With rev-vdW-DF2//r2SCAN+rVV10, we obtain for the etch step F2(g) → F (on a further Si and a further Ge) + F (on the site's own Ge), with the surface's Si-Ge parted (the first reaction of F2 near the Ge-Ge back bond of (*Ge)GeF3; once the site has reacted with 2 F2) on Si0.5Ge0.5(100)-(2×1), with one F on each dimer atom (1.22 nm² cell) (remark: r2SCAN+rVV10 missed its lab check on barriers; a lower path may exist; another bond may react more easily; one random arrangement of the alloy; the saddle may be that of another motion) an activation energy from the adsorbed state of 0.03 eV, a transition state energy with respect to the separated reactants of -0.06 eV, a barrier height for the reverse reaction of 5.73 eV and an overall energy barrier (largest energy rise from any state to any later state) of 0.03 eV.
Calculations on the ligand transfer F* + AlCl3 → Cl* + AlFCl2, which hands Cl to a top Hf atom (originally bonded to 6 F) on (100) HfF4 surface (1.52 nm² surface cell) with r2SCAN+rVV10 (remark: this method missed its lab check on barriers) yield an activation energy from the adsorbed state of 0.33 eV, a transition state energy with respect to the separated reactants of -1.47 eV and a reverse barrier height referenced to the adsorbed products of 0.56 eV.
With RPBE//r2SCAN+rVV10, we obtain for the reaction N2H4(g) + H* → N2H3* + H2(g) (exchange with a surface group; the molecule's H atom bonds to the surface group's H atom, and the rest of the molecule stays on the surface) at a surface Al atom on otherwise bare AlN(11-20) surface (1.07 nm² supercell) (remark: not checked against measurements; the barrier may be largely the molecule's release from another site) an activation energy from the adsorbed state of 1.16 eV, a TS energy relative to isolated reactants of -0.30 eV and an E_b,rev from an intermediate state of 0.52 eV.
With RPBE//r2SCAN+rVV10, we obtain for the reaction CH3* → CH2* + H* (decomposition of an adsorbed fragment; the group's H moves to a surface Ge atom that is three or more bonds from its site) at the two atoms of one dimer (Ge-CH3 and Ge-H) on clean Ge(001)-(2×1) apart from the reaction site (2.56 nm² surface cell) (remark: r2SCAN+rVV10 missed its lab check on barriers; a lower path may exist; may be too high, as neighbouring dimers tilt alike at a saddle) a ΔE‡ of 2.90 eV.